DFT results

CLa2MgRu in P4/mmm, #123 / DFT (r2SCAN) / ⟨V_Bader⟩(La) 25.2 Å³ / ⟨V_Bader⟩(Mg) 23.6 Å³ / ⟨V_Bader⟩(Ru) 28.3 Å³ / ⟨V_Bader⟩(C) 13.1 Å³
AlBCs2Se4 in C2, #5 / r2SCAN+rVV10 / hole effective mass m_h* at 3° from [001] 0.92 m_e / effective mass of holes at 3° to the bc-plane normal 1.4 m_e
C2NTi8 in C2/m, #12 / DFT (r2SCAN) / DOS at E_F 0.66 per eV per atom
Ba2SiP4 in Pnma / r2SCAN+rVV10 / effective mass of electrons along the crystallographic c axis 0.84 m_e / a-axis electron effective mass 1.1 m_e / conduction-band effective mass along b 1.9 m_e
Nb6Ta5W in Immm, #71 / DFT (r2SCAN) / V/N 18 Å³/atom
KLiSeO3·2H2O in P1, #1 / DFT (r2SCAN) / number of electrons in occupied 3p states per K atom 6.0 / normalized first moment of the occupied K 3p projected density of states about the VBM -12.00 eV / number of electrons in occupied 1s states per H atom 0.4 / normalized first moment of the occupied H 1s projected density of states about the VBM -6.95 eV / number of electrons in occupied 4p states per Se atom 2.2 / normalized first moment of the occupied Se 4p projected density of states about the VBM -4.40 eV
Ba3Bi2F in Cmcm, #63 / r2SCAN+rVV10 / elastic stiffness constant C11 58.1 GPa / elastic stiffness constant C12 30.9 GPa / elastic stiffness constant C13 17.6 GPa / elastic stiffness constant C22 57.6 GPa / elastic stiffness constant C23 17.6 GPa / elastic stiffness constant C33 58.6 GPa
Br6CsPuSr in P-31c, #163 / hybrid DFT (HSE06) / calculated smallest direct gap 3.59 eV